Computed values

As measured, TaN (hexagonal) has a formation enthalpy of -251 kJ/mol (298 K). Calculations on hexagonal tantalum(III) nitride (TaN) (P6_3/mmc, No. 194) with rev-vdW-DF2 yield an energy of formation of -1.3 eV/atom.
Calculations on hexagonal AuCo4In3 (P-6m2, No. 187) (at 7.5 GPa) with PBE yield a density of states within about 0.2 eV of the Fermi level of 0.942 states/eV per atom, a spin polarisation near the Fermi level of -62.04 % and a largest spin moment on one atom of 1.811 μB.